First-principles data

Task: estimate the DFT (r2SCAN) result for diffusion of the pair of substitutional Cl and a vacancy on Si sites along the Σ3 (112)[1-10] symmetric tilt grain boundary in fluorite CoSi2 (remark: not checked against measurements).
Answer: segregation energy of the defect from the CoSi₂ lattice interior (negative = trapped at the boundary) -1.60 eV